Computed values

## the Σ9 (114)[1-10] symmetric tilt grain boundary in CsCl-type RhAl
r2SCAN results
radius of the largest interstitial hole, to the nearest nucleus: 2.02 angstrom

## bare amorphous HfO2, reaction [C2H6N]* + MoCl5 → Cl* + [C2H6N]MoCl4* at a full inhibitor layer of (dimethylamino)trimethylsilane (bound by SiMe3(NMe2) → SiC3H9* + C2H6N*; 0.8 per nm²), 1.19 nm² cell, gas at 10 Pa
transition-state theory on optB88-vdW//r2SCAN+rVV10 results
remark: not checked against measurements; from a constrained structure, not a true saddle; one patch of a glass that a learned potential made; the true top may be higher; with estimated vibrations
Arrhenius activation energy of the reaction from the adsorbed state at 400 °C: 1.88 eV
log10 k$_{fwd}$ (k$_{fwd}$ in s⁻¹, adsorbed reactant) at 400 °C: -0.8
common logarithm of the rate coefficient for the reverse process (per second) at 400 °C: -2.2
log10 of the reaction probability per impingement at T = 400 °C: 0.0

## hydroxylated α-cristobalite SiO$_2$(101) with 4.9 single silanols per nm², reaction O-MoOCl3* + H2S → O-MoOCl2(SH)* + HCl (co-reactant's ligand exchange; following O-H* + MoOCl4 → O-MoOCl3* + HCl; the grafted Mo is bonded to one O of the surface), 1.63 nm² cell
r2SCAN+rVV10 results
remark: not checked against measurements
adsorption energy before reaction (negative if bound): -0.48 eV
reaction energy ΔE, separated reactants → separated products: 0.26 eV
reaction energy at the most stable site found, from separated reactants to separated products: 0.20 eV
reaction energy ΔE, separated reactants → adsorbed products (before desorption): -0.03 eV
E$_{des}$ (product): 0.29 eV

## Mo$_3$Si [#223], disorder due to antisite defects, long-range order parameter 0.89, where 1 is ordered and 0 random
r2SCAN on PBEsol geometries results
g(E$_F$), electronic density of states per atom at the Fermi level: 0.49 states/(eV atom)
total energy per atom referenced to the perfect lattice: 0.074 eV atom⁻¹

## acidic hydrolysis of SiH(SiH$_3$)$_2$–Cl (a cluster model for Si after halogen-based etching) at its Si–Cl bond by H$_3$O⁺ in water, 3 further explicit waters, etchant at 1 mol/L, direct path with no adduct
ωB97M-V/C-PCM//B3LYP-D4 results
remark: this method missed its lab check; the change with temperature is unreliable; probably too high, as the hydronium must stay beside the bond
common logarithm of the transition-state theory (TST) rate per bond per second in 1 molar etchant at 80 °C: -5.2
common logarithm of the transition-state theory (TST) rate per bond per second in 1 molar etchant at 160 °C: -3.7

## Σ75 (7-51)[11-2] symmetric tilt grain boundary in diamond-cubic Si
r2SCAN results
radius of the largest interstitial hole, to the nearest nucleus: 2.70 angstrom

## bare amorphous InGaZnO4, Cl atom (bonded to Ga of the surface) of reacted SiCl4 (split into Cl3Si (on O and Zn) and Cl (on Ga)), coverage 0.86 per nm²
r2SCAN on r2SCAN+rVV10 geometries results
remark: one small patch, and a learned potential made the glass; other products may be lower
Bader atomic charge q(Cl) in the electronic ground state: -0.58 e
atoms-in-molecules (AIM) charge on Cl with the core vacancy present and its charge counted: 0.13 e
increase in the adsorbate's Bader electron population with the core hole (an overestimate of the charge transfer): 0.27

## ZB GaAs, Rh$_{Ga}$ center
r2SCAN with HSE06 band edges results
remark: unreliable, as a larger cell changes the relaxation energy greatly
mean phonon energy E$_{ph}$ for capture of a hole by the -1 charge state: 21 meV

## H-covered RuAl(110) at a coverage of 16.0 H atoms/nm², starting from the clean surface, removal of one surface atom as RuH(g), 1.00 nm² cell
rev-vdW-DF2//r2SCAN+rVV10 results
remark: not checked against measurements; an upper bound; r2SCAN+rVV10's magnetism here may be an artefact
lowest removal energy found among the sites, with any ligands supplied by the surface: 7.13 eV

## isolated Cu adatom on Cu-doped Ru(0001) (25% substitution in the first layer)
transition-state theory on r2SCAN+rVV10 results
remark: not checked against measurements; the slab's magnetism may be an artefact; the added element's arrangement is assumed
adatom hop rate per path along the easy diffusion direction at 25 °C: 1.6e+09 s⁻¹
adatom hop rate per path along the easy diffusion direction at 100 °C: 6.5e+09 s⁻¹
adatom hop rate per path along the easy diffusion direction at 250 °C: 3.3e+10 s⁻¹
adatom hop rate per path along the easy diffusion direction at 400 °C: 8.2e+10 s⁻¹

## the reaction C2H6* → C2H5* + H* on Si-terminated tetragonal MoSi2(112)
rev-vdW-DF2 results
remark: this method missed its lab check
activation barrier relative to the adsorbed reactant: 1.36 eV
apparent activation barrier, referenced to the gas-phase reactant: 1.12 eV

## beta-Ga$_2$O$_3$ [#12], As$_{O}$ center, charge 0, spin 1/2, on the O site with 3 Ga at a mean 1.91 Å, about Cs symmetry, nucleus: As with 3 Ga at 2.26 to 2.34 Å, part of the defect and with the most spin
PBEsol on HSE06 geometries results
remark: this charge is never the stable one
C$_Q$(⁷⁵As): 232 MHz
N↑ − N↓ in the atom's Voronoi cell: 0.535 electrons